{"compound": "InCuIrTi", "space_group": "No. 216", "system": "+1.6% (111) biaxial strain, out-of-plane dimension fixed", "method": "r2SCAN meta-GGA", "electronic density of states near the Fermi level (within about 0.2 eV) [states/eV per atom]": 0.807, "avg. Fermi velocity v_F [10⁵ m/s]": 3.072, "elastic strain energy [meV/atom]": 9.077, "average in-plane normal stress (+ tensile, − compressive) [GPa]": 5.821}
{"compound": "TaGeBi", "space_group": "No. 129", "method": "DFT-LDA", "electronic density of states near the Fermi level (within about 0.2 eV) [states/eV per atom]": 0.355}
{"compound": "Cu5AgSe", "space_group": "P4/mmm", "method": "SG4", "electronic density of states near the Fermi level (within about 0.2 eV) [states/eV per atom]": 0.384}
{"compound": "RhPtW6", "space_group": "No. 123", "system": "under uniaxial strain of +1% in the [001] direction", "method": "GGA-PBEsol", "electronic density of states near the Fermi level (within about 0.2 eV) [states/eV per atom]": 0.879, "elastic strain energy [meV/atom]": 0.916, "uniaxial stress (tension positive) [GPa]": 1.893}
{"compound": "NiNbSi3", "space_group": "No. 65", "system": "under uniaxial strain of +0.8% in the [001] direction", "method": "GGA-PBEsol", "electronic density of states near the Fermi level (within about 0.2 eV) [states/eV per atom]": 0.494, "elastic strain energy [meV/atom]": 0.537, "uniaxial stress (tension positive) [GPa]": 1.538}
{"compound": "ordered Ge0.5Si3.5C", "space_group": "No. 44", "system": "pressure: 1.5 GPa", "method": "HSE06 hybrid DFT", "electronic density of states near the Fermi level (within about 0.2 eV) [states/eV per atom]": 0.044}
{"compound": "ScPt2Ag", "space_group": "P4/mmm", "method": "GGA-PBEsol", "electronic density of states near the Fermi level (within about 0.2 eV) [states/eV per atom]": 0.168, "avg. Fermi velocity v_F [10⁵ m/s]": 5.113, "VRH shear modulus G [GPa]": 78.86, "Young's modulus (Voigt–Reuss–Hill average) [GPa]": 207.1, "elastic stiffness coefficient c11 [GPa]": 256.2, "elastic stiffness coefficient c12 [GPa]": 144.3}
{"compound": "ScMnGa", "space_group": "P4/nmm", "method": "GGA-PBEsol", "electronic density of states near the Fermi level (within about 0.2 eV) [states/eV per atom]": 0.975, "DOS spin polarization near E_F [%]": -18.17, "largest on-site spin moment [μ_B]": 2.304, "MAE (positive for easy axis) [meV/atom]": 0.101, "magnetocrystalline anisotropy energy density (positive for an easy axis) [MJ/m³]": 0.976, "orbital moment of the most magnetic element [μ_B]": 0.015}
{"compound": "SnPbAs2", "space_group": "R3m", "system": "+3.6% shear strain between [11-20] and [1-100]", "method": "r2SCAN+rVV10", "electronic density of states near the Fermi level (within about 0.2 eV) [states/eV per atom]": 0.421, "avg. Fermi velocity v_F [10⁵ m/s]": 7.832, "elastic strain energy [meV/atom]": 3.263, "tangential stress [GPa]": 1.123}
{"compound": "Sn2Zr2O", "space_group": "P4/mmm", "method": "r2SCAN meta-GGA", "electronic density of states near the Fermi level (within about 0.2 eV) [states/eV per atom]": 0.672}
{"compound": "Ti2CuSb3", "space_group": "No. 115", "system": "strained +5.4% in shear between [100] and [001]", "method": "GGA-PBEsol", "electronic density of states near the Fermi level (within about 0.2 eV) [states/eV per atom]": 0.759, "elastic strain energy [meV/atom]": 8.796, "tangential stress [GPa]": 2.693}
{"compound": "Al2Rh3Pt3", "space_group": "No. 47", "system": "in the Pt3Cu3Al2 lattice", "method": "GGA-PBEsol", "electronic density of states near the Fermi level (within about 0.2 eV) [states/eV per atom]": 0.782}
{"compound": "Hg2SnPb2Se5", "space_group": "No. 107", "method": "N12", "electronic density of states near the Fermi level (within about 0.2 eV) [states/eV per atom]": 0.233}
{"compound": "Ni4Ru3Al", "space_group": "Pmmm", "method": "rMS-RPBEl", "electronic density of states near the Fermi level (within about 0.2 eV) [states/eV per atom]": 1.123}
{"compound": "Pd8TaZr", "space_group": "No. 65", "method": "r2SCAN-L", "electronic density of states near the Fermi level (within about 0.2 eV) [states/eV per atom]": 1.026}
{"compound": "Ga2Zn2Sr", "space_group": "No. 129", "method": "DFT-LDA", "electronic density of states near the Fermi level (within about 0.2 eV) [states/eV per atom]": 0.348}
{"compound": "Ni8VTa", "space_group": "No. 47", "method": "r2SCAN meta-GGA", "electronic density of states near the Fermi level (within about 0.2 eV) [states/eV per atom]": 1.387}
{"compound": "SnSi7C2", "space_group": "Cm", "method": "DFT-LDA", "electronic density of states near the Fermi level (within about 0.2 eV) [states/eV per atom]": 0.048}
{"compound": "Hf2FeIr3", "space_group": "Cmmm", "system": "+1.5% uniaxial strain along [001]", "method": "N12", "electronic density of states near the Fermi level (within about 0.2 eV) [states/eV per atom]": 0.769, "DOS spin polarization near E_F [%]": -30.97, "largest on-site spin moment [μ_B]": 1.713, "elastic strain energy [meV/atom]": 1.674, "uniaxial stress (tension positive) [GPa]": 2.326}
{"compound": "InYb3C", "space_group": "No. 221", "method": "DFT-LDA", "electronic density of states near the Fermi level (within about 0.2 eV) [states/eV per atom]": 2.724}
{"compound": "MoFe4Au", "space_group": "F-43m", "method": "HSE06 hybrid DFT", "remark": "doubtful", "electronic density of states near the Fermi level (within about 0.2 eV) [states/eV per atom]": 0.343, "DOS spin polarization near E_F [%]": -45.09, "largest on-site spin moment [μ_B]": 2.760}
{"compound": "InRh6Ir", "space_group": "No. 123", "system": "under uniaxial strain of -1.5% in the [001] direction", "method": "r2SCAN+SOC", "electronic density of states near the Fermi level (within about 0.2 eV) [states/eV per atom]": 0.869, "elastic strain energy [meV/atom]": 2.524, "uniaxial stress (tension positive) [GPa]": -3.772}
{"compound": "Al4NiRu3", "space_group": "No. 65", "system": "+1.6% [001] uniaxial strain, lateral dimensions fixed", "method": "r2SCAN meta-GGA", "electronic density of states near the Fermi level (within about 0.2 eV) [states/eV per atom]": 0.485, "elastic strain energy [meV/atom]": 3.262, "uniaxial stress (tension positive) [GPa]": 5.136}
{"compound": "Sr3Zn4Si2", "space_group": "C2/m", "system": "at 6 GPa", "method": "r2SCAN meta-GGA", "electronic density of states near the Fermi level (within about 0.2 eV) [states/eV per atom]": 0.379}